Simulation summary

When Ni_Pt (8-fold site) in Y₂HfPt₃Si₄ [#115] (substitution level 1/9) is calculated with BLYP (remark: doubtful: it includes the strain energy of another functional's geometry), the ΔE_sub is 1.19 eV. When Zn substituting for Sn in Cu5Sn [F-43m] (1 in 4) is calculated with DFT-HSE06, the ΔE_sub is 0.29 eV. We ran DFT-PBEsol on As_Si in Cr₄Al₁₃Si₄ [#119] (substitution level 1/8) and found that its ΔE_sub is 0.23 eV. When Pb_Mn in CsMnTe₂ [#2] (substitution level 1/8) is calculated with r2SCAN+rVV10 (remark: doubtful: it includes the strain energy of another functional's geometry), the ΔE_sub is 1.15 eV. We ran MACE-MPA-0+D3(BJ) (machine-learned potential) on Na_Ca in LiCa₃SbO₆ [#167] (substitution level 1/12) and found that its ΔE_sub is 3.23 eV. We ran DFT-HSE06 on Hg_In (site 1 of 2) in In₂PbBr₆ [#146] (substitution level 1/8) and found that its ΔE_sub is 2.56 eV. When Cu_Ta in L12 TaRh₃ [#221] (substitution level 1/8) is calculated with r2SCAN+rVV10, the ΔE_sub is 3.14 eV. We ran DFT-PBEsol on O_N (site 4 of 4) in Ti₅VN₃ [#65] (substitution level 1/12) and found that its ΔE_sub is -1.41 eV. When Cu_Ni in ZrNiBi [#216] (substitution level 1/8) is calculated with SevenNet-l3i5 (machine-learned potential), the ΔE_sub is 1.03 eV. When Zn_Cu (next to 8 Al, 1 Cu and 5 Ir) in Ir₂Ni₃Cu₃Al₈ [#99] (substitution level 1/6) is calculated with DFT-r2SCAN, the ΔE_sub is 0.65 eV. We ran DFT-PBEsol on La_Sc in Sc₂TiSnN [#123] (substitution level 1/12) and found that its ΔE_sub is 1.48 eV. When Au substituting for Ag (site 3 of 4) in Ag7Al [Pmmm] (1 in 28) is calculated with PET-OMAD-S (machine-learned potential), the ΔE_sub is -0.10 eV. We ran rVV10 on Cl_O in NiC₄N₂H₈O₄ [#12] (substitution level 1/8) and found that its ΔE_sub is 3.09 eV. We ran DFT (LDA) on Cl_Te in Pd₇SnP₂Te₂ [#139] (substitution level 1/4) (remark: doubtful: it includes the strain energy of another functional's geometry) and found that its ΔE_sub is -0.10 eV. We ran DFT-PBEsol on Se_N (next to 3 Nb and 3 Ta) in Ta₂Nb₃CN₄ [#187] (substitution level 1/16) and found that its ΔE_sub is 4.09 eV. When Ir_Ru in B20 RuGe (substitution level 1/16) is calculated with PET-OMat-S (machine-learned potential), the ΔE_sub is 0.03 eV. When Cl_F in calcium hexafluorotitanate [#225] (substitution level 1/24) is calculated with SCAN (remark: doubtful: it includes the strain energy of another functional's geometry), the ΔE_sub is 2.59 eV. We ran BEEF-vdW on Ga substituting for Mn in MnAl6 [Cmcm] (1 in 4) (remark: doubtful: it includes the strain energy of another functional's geometry) and found that its ΔE_sub is 2.62 eV. We ran GAM on Sn substituting for Al in Zr3AlC2 MAX phase [P63/mmc] (1 in 6) and found that its ΔE_sub is -1.12 eV. We ran DFT-HSE06 on H_O (site 3 of 4) in monocalcium aluminate [#11] (substitution level 1/16) and found that its ΔE_sub is 7.51 eV. We ran BEEF-vdW on As_Si (6-fold site) in Zr₁₀Si₇ [#162] (substitution level 1/21) (remark: doubtful: it includes the strain energy of another functional's geometry) and found that its ΔE_sub is -1.06 eV. We ran DFT (LDA) on As_Te (site 1 of 4) in WSTe [#1] (substitution level 1/8) (remark: doubtful: it includes the strain energy of another functional's geometry) and found that its ΔE_sub is 0.37 eV. When Zn substituting for Fe in Sr3Fe3Si2SbO14 [P321] (1 in 6) is calculated with DFT-PBEsol (remark: not the ground state; doubtful: two programs disagree under PBEsol), the ΔE_sub is -0.12 eV. When Hf substituting for Ta (site 1 of 2) in TaIr [Pmma] (1 in 12) is calculated with r2SCAN+rVV10, the ΔE_sub is -0.32 eV. When Sn_In in MgZr₂In [#123] (substitution level 1/8) is calculated with GAM (remark: doubtful: it includes the strain energy of another functional's geometry), the ΔE_sub is -0.54 eV. When Sb_P (4-fold site) in CaBe2Ge2-type ThCo₂P₂ (substitution level 1/12) is calculated with SevenNet-0 (machine-learned potential), the ΔE_sub is 1.92 eV. We ran DFT-PBEsol on N_B in chromium tetraboride [#71] (substitution level 1/24) and found that its ΔE_sub is 2.27 eV. When I_Br in Ba₃InSe₄Br [#69] (substitution level 1/4) is calculated with MACE-MPA-0+D3(BJ) (machine-learned potential), the ΔE_sub is 0.77 eV. When Be substituting for Al in InGa2AlAs4 [Amm2] (1 in 4) is calculated with DFT-PBEsol, the ΔE_sub is 0.98 eV. We ran DFT-HSE06 on Hg_In (6-fold site) in In₂Ga₂S₃Te [#6] (substitution level 1/8) (remark: doubtful: it includes the strain energy of another functional's geometry) and found that its ΔE_sub is 0.98 eV. We ran PET-OMat-S (machine-learned potential) on Pd_Au in B11 TiAu (substitution level 1/16) and found that its ΔE_sub is -0.19 eV. We ran AM05 on W_Cr in SrMnCr₂O₈ [#147] (substitution level 1/6) (remark: not the ground state; doubtful: it includes the strain energy of another functional's geometry) and found that its ΔE_sub is -0.95 eV.